Calculated properties

compound; symmetry; case; theory; remark; result
A15 Ta3Au; -; ruthenium replacing gold (RuAu), site fraction 1/8; v2-sregTM; -; N(E) within ~0.4 eV of E_F 1.023 states/eV per atom
LuPO4(001) surface; I41/a, No. 88; 5.5 Å thick; GGA-PBEsol; -; surface energy γ 0.79 J m-2
RbNa2NiO2; I4/mmm; (100) surface, 6.9 Å film; GGA-PBEsol; -; total magnetic moment per atom 0.17 μ_B/atom
V3Mo4; R-3, No. 148; neutral antisite molybdenum on the vanadium sublattice (Mo_{V}), periodic cell with 28 atoms; r2SCAN+SOC; -; N(E) within ~0.4 eV of E_F 0.650 states/eV per atom
LaGa3Al(100) surface; I4mm, No. 107; 6.7 Å thick; GGA-PBEsol; -; workfunction 4.04 eV
CsBC2F8; P21/m; (010) surface, 7.5 Å film; GGA-PBEsol; -; surface energy γ 0.06 J m-2
Hf2NbTe6; C2/m, No. 12; -; r2SCAN+rVV10; -; enthalpy of formation -0.79 eV per atom
MgSc2N(10-10) surface; P63/mmc, No. 194; 5.5 Å thick; LDA; doubtful; N(E) within ~0.2 eV of E_F 1.074 states/eV per atom
CaRhBi2(100) surface; P4/nmm, No. 129; 9.0 Å thick; r²SCAN; -; "avg. NN distance r_NN 2.834 Å; extent of the slab's atomic coordinates along the surface normal 7.362 Å; minimum interatomic distance 2.604 Å"
BaSrCrO4; P21/m; (010) surface, 11.5 Å film; r²SCAN; -; E_vac − E_VBM 3.48 eV
TiFeSi; Pnma, No. 62; neutral iron vacancy (VFe), periodic cell with 24 atoms; BEEF-vdW; -; N(E) within ~0.4 eV of E_F 0.674 states/eV per atom
IrRh5Al6; C2/m, No. 12; germanium replacing aluminum (GeAl) (next to 2 Ir and 6 Rh), site fraction 1/18; r²SCAN; -; energy of substitution 2.13 eV
LaPt2PdSi2; P-3m1; -; GGA-PBEsol; -; "N(E) within ~0.2 eV of E_F 0.423 states/eV per atom; VRH shear modulus G 51.39 GPa; Hill-averaged Young's modulus 138.4 GPa; C11 258.1 GPa; C12 141.3 GPa; C13 102.2 GPa"
Zr4CSb2As; -; slab cut parallel to the (11-20) plane, t ≈ 7 Å, outermost Sb atoms replaced with Sn; r²SCAN; -; N(E) within ~0.2 eV of E_F 0.734 states/eV per atom
BSi2P(110) surface; I-42d, No. 122; 5.3 Å thick; r2SCAN+D4; -; surface energy γ 2.02 J m-2
Ga2Al3AsSb4; Cm, No. 8; -; PET-OMat-S (machine-learned potential); -; average volume per atom 28.8 Å³ per atom
PtTe; R-3m, No. 166; tantalum replacing platinum (TaPt), site fraction 1/14; HSE; -; N(E) within ~0.4 eV of E_F 0.365 states/eV per atom
kaliochalcite (KH3Cu2S2O10); -; neutral oxygen vacancy (VO) (site 4 of 4), periodic cell with 36 atoms; r2SCAN+D4; -; "net spin magnetisation per cell 4 Bohr magnetons; largest atomic spin magnetic moment 0.734 Bohr magnetons"
Ti4NiAl7(001) surface; Immm, No. 71; 18.0 Å thick; GGA-PBEsol; -; surface energy γ 1.87 J m-2
Ge; P42/mnm, No. 136; neutral single vacancy (VGe) (site 2 of 2), periodic cell with 48 atoms; r²SCAN; -; "average outward displacement of the defect's nearest neighbors -0.116 Å; maximum atomic displacement in the host lattice 0.395 Å"
Hf3Rh2PdGaAl2(010) surface; Amm2, No. 38; 12.4 Å thick; GGA-PBEsol; -; N(E) within ~0.2 eV of E_F 0.721 states/eV per atom
CaIn2(11-20) surface; P63/mmc, No. 194; 7.3 Å thick; PET-MAD-S 1.6 (machine-learned potential); doubtful: the cells may differ in a second way, such as a distortion that only some of them made, so their differences needn't come from the stated change; surface energy γ 0.81 J m-2
PbGe3O8; P2, No. 3; -; MACE-MPA-0 (machine-learned potential); -; "VRH shear modulus G 83.71 GPa; Hill-averaged Young's modulus 217.9 GPa; largest normal-mode wavenumber at the simulation cell's Brillouin-zone center 691.5 cm-1; ΔH_mix relative to PbO2 (Pbcn) and GeO2 (Pbcn) 49.03 meV/atom; ν_H 0.302; longitudinal sound velocity v_l (polycrystalline) 6.409 km s⁻¹"
Ga4SeS3; P-6m2, No. 187; germanium replacing gallium (GeGa) (site 4 of 4), site fraction 1/24; HSE06+D3(BJ); -; "calculated widest gap in the density of states around E_F 0.838 eV; calculated ε(lowest unoccupied) − ε(highest occupied) 0.144 eV; largest atomic spin magnetic moment 0.167 Bohr magnetons"